Computed values

In the lab, CoI2 (P-3m1) shows a density of 5860 kg/m³, or 5.86 g/cm³ (298 K). Within r2SCAN+U, CoI2 (I-4) is found to have a density of 3.03 g/cm³.
MnSiO4 (No. 12) was studied in r2SCAN+U, where its density equals 3.94 g/cm³ and its energy above competing phases equals 129 meV/atom.
Within r2SCAN+rVV10, the sodium mercury arsenide Na4HgAs2 (No. 166) is found to have a density of 3.80 g/cm³, an energy above competing phases of -24 meV/atom and a cohesive energy of 2.12 eV/atom.
Within r2SCAN meta-GGA, intermetallic HfBe (No. 221) is found to have a density of 10.32 g/cm³, an energy above competing phases of 38 meV/atom, a cohesive energy of 5.19 eV/atom and a states at Fermi level of 0.24 per eV per atom.
Cs8Co2S6Br3 (No. 1) was studied in r2SCAN+rVV10, where its density equals 4.00 g/cm³, its energy above competing phases equals 63 meV/atom and its cohesive energy equals 3.36 eV/atom.
Rb2MgCrF6 (I4/mmm) was studied in r2SCAN+U, where its density equals 4.18 g/cm³ and its energy above competing phases equals 23 meV/atom.
ZrBe2Si2 (I4/mmm) was studied in r2SCAN meta-GGA, where its density equals 4.07 g/cm³, its energy above competing phases equals 296 meV/atom, its cohesive energy equals 4.71 eV/atom and its states at Fermi level equals 0.34 per eV per atom.
Na3Mg2(CN2)2(N3)3 (No. 12) was studied in r2SCAN+rVV10, where its density equals 2.21 g/cm³, its energy above competing phases equals 46 meV/atom and its cohesive energy equals 4.64 eV/atom.
Within r2SCAN+rVV10, Fe2IBr3 (No. 6) is found to have a density of 4.94 g/cm³, an energy above competing phases of 29 meV/atom and a cohesive energy of 3.21 eV/atom.
Measurements on FeO (rock-salt, Fm-3m) find a density of 5.87 g/cm³ (298 K, wuestite Fe_xO, nominally FeO, X-ray density). Within r2SCAN+U, the iron oxide FeO (No. 84) is found to have a density of 5.23 g/cm³.
Measurements on AlF3 (R-3c) find a cohesive energy of 2067.5 kJ/mol (298 K, enthalpy of atomisation at 298.15 K). Measurements on AlF3 (trigonal, R-3c) find a density of 3.1 g/cm³. Within r2SCAN meta-GGA, the aluminum fluoride AlF3 (No. 204) is found to have a density of 3.16 g/cm³, an energy above competing phases of -3831 meV/atom and a cohesive energy of 5.42 eV/atom.
Within r2SCAN meta-GGA, intermetallic Fe2Co2RhIr3 (No. 187) is found to have a density of 14.55 g/cm³, an energy above competing phases of 96 meV/atom, a cohesive energy of 5.73 eV/atom and a states at Fermi level of 0.81 per eV per atom.
ZnNi2TeO6 (No. 146) was studied in r2SCAN meta-GGA, where its density equals 6.45 g/cm³, its energy above competing phases equals 8 meV/atom and its cohesive energy equals 4.27 eV/atom.
Within DFT (PBE), intermetallic V5Ga3 (No. 140) is found to have a density of 6.86 g/cm³, an energy above competing phases of 1 meV/atom, a cohesive energy of 4.54 eV/atom and a states at Fermi level of 0.90 per eV per atom.
the potassium palladium aluminum bromide KPdAlBr6 (No. 2) was studied in r2SCAN+rVV10, where its density equals 3.63 g/cm³ and its cohesive energy equals 3.13 eV/atom.
Within r2SCAN meta-GGA, Ca5P3H (No. 193) is found to have a density of 2.53 g/cm³, an energy above competing phases of -56 meV/atom and a cohesive energy of 3.81 eV/atom.
Within r2SCAN+rVV10, the rubidium scandium molybdenum sulfide Rb5Sc3Mo2S10 (No. 12) is found to have a density of 3.87 g/cm³ and an energy above competing phases of 47 meV/atom.
Within r2SCAN meta-GGA, intermetallic TiRhAl (No. 62) is found to have a density of 6.69 g/cm³, a cohesive energy of 5.41 eV/atom and a states at Fermi level of 0.44 per eV per atom.
Within DFT (PBE), intermetallic Y3Co (No. 62) is found to have a density of 5.21 g/cm³, an energy above competing phases of -8 meV/atom, a cohesive energy of 4.54 eV/atom and a states at Fermi level of 1.25 per eV per atom.
the zinc manganese sulfide ZnMn4S5 (No. 160) was studied in r2SCAN+rVV10, where its density equals 3.58 g/cm³, its energy above competing phases equals 7 meV/atom and its cohesive energy equals 4.16 eV/atom.
Sb2C6PF9 (Pm) was studied in r2SCAN+rVV10, where its density equals 3.40 g/cm³, its energy above competing phases equals 50 meV/atom, its cohesive energy equals 5.16 eV/atom and its states at Fermi level equals 0.00 per eV per atom.
CsPO3 (No. 62) was studied in r2SCAN meta-GGA, where its density equals 3.55 g/cm³, its energy above competing phases equals 13 meV/atom and its cohesive energy equals 4.96 eV/atom.
Within r2SCAN meta-GGA, Hf2Ni2OsIr3 (Cmmm) is found to have a density of 17.72 g/cm³, an energy above competing phases of 69 meV/atom, a cohesive energy of 7.03 eV/atom and a states at Fermi level of 0.58 per eV per atom.
As measured, SbPO4 (P21/m) has a density of 4.45 g/cm³ (X-ray density). Within r2SCAN+U, SbPO4 (P21/m) is found to have a density of 4.29 g/cm³ and an energy above competing phases of -109 meV/atom.